monoclinic AgPd2Ba2 (space group C2/c, #15) by GGA-PBEsol (remark: without LO-TO splitting) -> highest zone-center phonon frequency 150 cm-1
tetragonal Al3Co6MoTi2 (space group P4/mmm, #123) by MACE-MPA-0 (machine-learned potential) (remark: without LO-TO splitting) -> highest zone-center phonon frequency 352 cm-1